r2SCAN meta-GGA gives C at the Σ3 (111)[1-10] symmetric tilt grain boundary in fcc Rh (one solute atom per 0.75 nm²) (remark: not checked against measurements; the host has moments that may be an artifact) a free-surface segregation energy from an interstitial site in bulk Rh (negative if bound) (solute at its most stable site on either fracture surface) of -0.75 eV.
r2SCAN meta-GGA gives nitrogen at the coincidence-lattice interface of rhodium (111) with the titanium-terminated (111) face of TiN (one impurity atom per 1.00 nm², near-coincidence match of 16:13 surface cells, in-plane rotation 13.9°, misfit accommodated by straining TiN -0.4% and -0.4%) (remark: not checked against measurements; an idealized interface, with no sites tried inside the TiN; the conductor would break within itself first) a free-surface segregation energy from an interstitial site in bulk Rh (negative if bound) (solute on the Rh fracture surface) of -2.24 eV.
r2SCAN meta-GGA gives B at the Rh/SiO$_{2}$ coincidence phase boundary, (111) plane of Rh against the O-terminated (0001) plane of α-quartz SiO$_{2}$ (one impurity atom per 0.81 nm², near-coincidence match of 13:4 surface cells, in-plane rotation 13.9°, misfit accommodated by straining SiO$_{2}$ -1.5% and -1.5%) (remark: not checked against measurements; an idealized interface, with no sites tried inside the SiO2; the host has moments that may be an artifact; the fracture surfaces are metastable; the bare oxygen-rich face may have a lower form) a free-surface segregation energy from an interstitial site in bulk Rh (negative if bound) (solute on the Rh fracture surface) of -0.92 eV.